Computed values

Task: estimate the r2SCAN meta-GGA result for CsFeSiO4 (No. 5).
Answer: formation energy per atom -2.3 eV per atom

Q: What does r2SCAN+U give for delafossite CuFeO2 (No. 166)?
A: The modulus of elasticity in shear is 50 GPa and the Young's modulus is 135 GPa.

Q: What does r2SCAN meta-GGA give for Ca2NiAg (No. 74)?
A: The formation energy per atom is -0.2 eV per atom.

Task: estimate the r2SCAN meta-GGA result for BaCuSi2O6 (No. 142).
Answer: total magnetic moment per atom 0.0 μB/atom

In the lab, GaN (F-43m) shows a density of 6.095 g/cm³ (zincblende). In the lab, GaN (wurtzite, P63mc) shows a cohesive energy of 203 kcal/mol, or 4.4 eV per atom.
Task: estimate the r2SCAN meta-GGA result for zinc-blende GaN (No. 216).
Answer: crystallographic density D_x 6.11 g/cm3 and atomization energy per atom 4.46 eV per atom

Task: estimate the r2SCAN+rVV10 result for RhInSb2 (No. 14).
Answer: formation energy per atom -0.3 eV per atom

Task: estimate the vdW-DF-cx result for BaSbSeS2 (P21/c).
Answer: V/N 27 Å^3/atom

Task: estimate the r2SCAN meta-GGA result for the Tl2Ni2O7(331) surface (No. 227) (spin-restricted) (remark: may be polar).
Answer: E_surf 1.3 J m-2